[HSE06 on r²SCAN geometries] bulk SiGe (F-43m) in which 3.12% of the silicon sites are occupied by phosphorus (impurity density 7.3×10²⁰ cm⁻³), ordered alloy, periodic array of neutral dopants, at the undoped r2SCAN lattice, no spin-orbit coupling (remark: not checked against measurements): VBM shift upon doping, with host-core alignment = -0.051 eV, retained spectral weight at the valence band maximum (VBM) = 99 %, projection of the VBM state onto P = 1.4 %, ΔE_CBM (doped minus undoped, host cores aligned) = -0.065 eV, CBM spectral weight = 96 %, fraction of the conduction band edge state on phosphorus = 4.5 %
[r²SCAN with HSE06 band edges] 3C-carborundum, Co_Si (remark: this method missed its lab check on levels): ZPL (h⁺ capture at q = 0) = 1.41 eV, structural relaxation energy after a defect of charge 0 captures a hole = 0.29 eV, avg. phonon energy (h⁺ capture at q = 0) = 79 meV, lower bound on the Huang–Rhys factor S for hole capture in charge state 0 = 3.6, classical barrier height Eb for nonradiative h⁺ capture at q = 0 = 1.11 eV, emission bandwidth at 300 K for hole capture by a center of charge 0 = 0.37 eV
[r²SCAN + a Boltzmann size-effect model] Heusler MgNi2In in Fm-3m, (001) top surface, current in that plane and perpendicular to [110], single crystal with fully diffuse surfaces (remark: not checked against measurements; its bulk resistivity comes from a calculation that missed its lab check): ρ_film (5 nm, 295 K) = 15.6 micro-ohm cm, ρ_film (10 nm, 295 K) = 11.5 micro-ohm cm, ρ_film (20 nm, 295 K) = 9.02 micro-ohm cm
[RPBE//r²SCAN+rVV10] unrelaxed (coherent) Si0.5Ge0.5(001)-(2×1) layer with the in-plane lattice of Si, −2.0% strain, H-terminated surface, reaction BH3(g) + H* → BH2* + H2(g) (exchange with a surface group; the two bonds swap partners) at a surface Si atom, 2.36 nm² cell (remark: not checked against measurements; one random arrangement of the alloy; other bonds change too): forward barrier from an intermediate state = 0.61 eV, ETS relative to separated reactants = 0.12 eV, backward barrier from the adsorbed products = -0.06 eV, overall energy barrier including desorption (largest rise from any state to a later one) = 0.68 eV
[DD-PBE0 on HSE06 geometries] β-trisilicon tetranitride, C_Si–V_N complex, charge -2, spin 1/2, on the N site with 3 Si at a mean 1.74 Å, about C1 symmetry, nucleus: Si with 4 N at 1.72 to 1.73 Å, 2.59 Å from the atom with the most spin (remark: the isotropic part lacks core polarization): ²⁹Si isotropic hyperfine coupling constant = -58.8 MHz, silicon-29 dipolar hyperfine coupling constant (A∥ − A_iso)/2 = -3.65 MHz
[HSE06-D3(BJ)//r²SCAN+rVV10] H-terminated Si(100)-(2×1), one H per surface dimer atom, inhibitor layer of acetylacetone (enol) (bound by Hacac + H* → C5H7O2* + H2), 1.18 nm² cell (remark: r2SCAN+rVV10 missed its lab check on layers' densities and losses; this layer may not form): reaction energy per added molecule from 0 to 0.8 per nm² = -0.29 eV, reaction energy per added molecule from 0.8 to 1.7 per nm² = -0.22 eV, reaction energy per added molecule from 1.7 to 2.5 per nm² = -0.26 eV, reaction energy per added molecule from 2.5 to 3.4 per nm² = -0.21 eV, reaction energy per added molecule from 3.4 to 4.2 per nm² = 0.71 eV
[HSE06 hybrid DFT] Al on Se's site in free-standing monolayer 2H-WSe2 (remark: not checked against measurements): formation energy when neutral (from fcc Al and solid Se) = 3.78 eV
[harmonic transition-state theory on RPBE//rev-vdW-DF2] dissociation step *CHNH2 → *NH2 + *CH on the (111) facet of Cu: log10(kf/s⁻¹) at 200 °C = -3.4, log10(kf/s⁻¹) at 300 °C = -0.7, log10(kf/s⁻¹) at 400 °C = 1.2, log10 of the backward rate constant in site⁻¹ s⁻¹ at 300 °C and unit coverages = 5.2
[LAK + Boltzmann transport with a constant mean free path] epsilon-trinickel nitride, r2SCAN structure (remark: not checked against measurements): orbital MR (B ⊥ I, Bλ = 100 T nm, three-axis average) = 0.82 %, orbital MR (B ⊥ I, Bλ = 1000 T nm, three-axis average) = 24 %, ordinary (orbital) longitudinal magnetoresistance averaged over three axes at a field–mean-free-path product of 100 T nm = 0.31 %, ordinary (orbital) longitudinal magnetoresistance averaged over three axes at a field–mean-free-path product of 1000 T nm = 8.0 %
[DFT (PBEsol)] La on Zr's site in a stack of orthorhombic Hf0.5Zr0.5O2 between W(001) electrodes with 6.0 more O per nm², 2.7 Å from the electrode's outer plane at interface 1, at a site bonded to 7 O, 7.5×10¹³ per cm² (remark: one site in one model; includes a wider rearrangement of the stack; not checked against measurements): formation energy at the electrode Fermi level, referenced to dhcp La and hcp Zr = -0.98 eV
[optB88-vdW//rev-vdW-DF2] the reaction Ru(CH3C(CH)CHC(CH2)CH3)(dmpd)* → Ru(dmpd)* + CH3C(CH)CHC(CH2)CH3* on Ru(10-15), dmpd: 2,4-dimethylpentadienyl (remark: the same calculation in rev-vdW-DF2 missed its lab check; the barrier may be far too high, as the path may not begin at the reactant's lowest pose): reaction barrier measured from the adsorbed reactant = 1.08 eV
[one-shot HSE06 on r²SCAN+rVV10 orbitals and geometries] freestanding Al2O3 thin film with (001) surfaces and 6 cation layers derived from the bulk θ structure (C2/m), indexed on a 11.8 × 2.9 × 5.6 Å cell, 2×1 cell, with 5 H2O taken up on each face per 34 Å² cell (remark: the same calculation in r2SCAN+rVV10 missed its lab check): γ_surf (mean of both faces, relative to the crystal and free H2O at 0 K) = -0.9 J m⁻², ΔE per adsorbed H2O with respect to the clean film (negative when adsorption is favored) = -1.392 eV
[B2GP-PLYP-D3(BJ)//ωB97X-D3(BJ)] gas-phase dissociative electron attachment e⁻ + InMe(nPr) → InMe + nPr⁻ (remark: not checked against measurements): thermochemical onset at 0 K = 1.00 eV
[r2SCAN meta-GGA] interstitial H2O (molecular or as 2 OH) in a-In-Ga-Zn-O with In:Ga:Zn = 1:4:1, at a site beside a void where it rests at charge 0 as a whole molecule, with O bonded to In at 2.31 Å, Fermi level at the conduction band minimum, against water vapour (remark: a learned potential made the glass; not checked against measurements, and a related check on crystals missed; without dispersion; one site in one model): E_f (q = 0) = -0.36 eV
[HSE06 ΔSCF on r²SCAN+rVV10 geometries] hydroxylated monoclinic HfO2(-111), with 2.3 terminal OH and 2.3 bridging OH per nm², Hf atom (bonded to 3 N and 5 C) of intact adsorbed HfCp(NMe2)3, coverage 0.76 per nm² (remark: not checked against measurements; less sure for a transition metal in a compound): binding-energy shift of the Hf 4f7/2 photoemission line relative to the Hf site bonded to 3 N and 5 C in the gas-phase HfCp(NMe2)3 precursor = 0.80 eV
[PBE0-D3(BJ)//ωB97X-D3(BJ)] reaction BH2I(g) + e⁻ → BH2⁺(g) + I(g) + 2e⁻ (remark: not checked against measurements): thermochemical onset at 0 K = 12.15 eV
[r2SCAN meta-GGA] amorphous In-Ga oxide (In:Ga = 1:1), O atom (bonded to 4 In; 3.19 Å from the defect) at an O vacancy (charge +2; the missing O was bonded to 4 In; nearest metals In at 2.1 Å, In at 2.2 Å, In at 2.5 Å, In at 2.7 Å and Ga at 3.7 Å) (remark: not checked against measurements; a learned potential made the glass; without the cell's charged background, about 0.2 eV higher per unit of positive charge; with the core hole its sign may differ): O 1s XPS binding energy shift (initial-state approximation) referenced to the mean of all O sites in the defect-free film = 0.26 eV, initial-state contribution to the O 1s binding energy shift, referenced to the same atom with no defect present = 0.09 eV
[DFT-LDA] polar orthorhombic (Pca21) HfO2 with Al on 3.12% of the cation sites and F on 1.56% of the anion sites, stress-free, one quasi-random Hf31AlO63F cell, single domain, axis 1 the long one and 3 along the polarization as counted from fluorite (remark: not checked against measurements): elastic modulus C11 = 407 GPa, elastic modulus C22 = 410 GPa, elastic modulus C33 = 401 GPa, elastic modulus C23 = 139 GPa, elastic modulus C13 = 126 GPa, elastic modulus C12 = 161 GPa
[r²SCAN+rVV10//rev-vdW-DF2] reaction CoCp(CO)* → Co(Cp)* + CO* on Co/Si-terminated CoSi(100) (remark: the same calculation in rev-vdW-DF2 missed its lab check; the slab's lower magnetic state isn't used): reaction barrier measured from the adsorbed reactant = 0.31 eV
[ωB97X-D3(BJ)] the gas-phase oxidative addition Ni(CO)3 + H2 → NiH2(CO)3: relative entropy ΔS of the singlet TS in step 2 of 2 at 298 K and 1 bar (separated reactants as zero) = -116.6 J/(mol K), zero-point part of the activation enthalpy with respect to the separated reactants in step 2 of the 2-step singlet mechanism = 9.7 kJ/mol
[HSE06-D3(BJ)//r²SCAN+rVV10] hydroxylated monoclinic ZrO2(001), with 7.5 bridging OH per nm², reaction O-H* + HfCp(NMe2)3 → O-Hf(C5H5)(NMe2)2* + HNMe2 (first ligand exchange), 1.07 nm² cell (remark: not checked against measurements; a ligand has slipped in that state): adsorption energy E_ads of the reactant (negative = exothermic) = -1.58 eV
[optB88-vdW//rev-vdW-DF2] the reaction Rh(CH2CHCHCH2)Cp(g) + 25/2 H2(g) → Rh(s) + 9 CH4(g) (remark: this method missed its lab check, putting depositions too far uphill): electronic energy change of the reaction, ΔE = -10.90 eV, Gibbs free energy change at 200 °C for gaseous reactants and products each at 1 bar = -6.88 eV, Gibbs free energy change at 300 °C for gaseous reactants and products each at 1 bar = -6.43 eV, Gibbs free energy change at 400 °C for gaseous reactants and products each at 1 bar = -5.95 eV
[DD-RSH-CAM] anatase titanium(IV) oxide, Ru_i (remark: a lower state may be missing; the guest may have taken a host atom's site; this method missed its lab check on levels): PL band width W(300 K) for electron capture by the +5 state = 0.66 eV
[ωB97M-V/C-PCM//B3LYP-D4 with no outer waters] [In(H2O)6]^3+ + C7H4O3^2- = [In(C7H5O3)(OH)(H2O)4]^+ + H2O (aqueous), ligand, in any protonation state: salicylate (remark: the same calculation in ωB97M-V/SMD missed its lab check): log K for binding at 25 °C = 47.4